Computed values

RPBE//rev-vdW-DF2 predicts that decomposition of chemisorbed HI into hydrogen and iodine adatoms on Ru(0001) pre-covered with 5.9 iodine atoms per nm² (cell cross-section 1.02 nm^2) (remark: the saddle is mainly another motion than the bond's breaking; the reactant is unbound in this method, so this means little) has an activation energy from the adsorbed reactant of 0.22 eV.
optB88-vdW//rev-vdW-DF2 predicts that the reaction Mo((CH3)3CN)2(N(CH3)2)2* → Mo(CH3C(CH2)(CH3)N)((CH3)3CN)(N(CH3)2)2* + H* on Mo(321) precovered with 5.4 Al per nm² (cell cross-section 1.67 nm^2) (remark: the same calculation in rev-vdW-DF2 missed its lab check on clean surfaces' barriers) has an activation energy from the adsorbed reactant of 0.78 eV and an apparent activation energy relative to the gas-phase reactant of -2.25 eV.